formula; symmetry; method; remark; highest phonon wavenumber at q = 0 (without LO–TO splitting) [cm^-1]
Al4PAs2Sb; P3m1; GFN1-xTB (tight binding); without LO-TO splitting; 454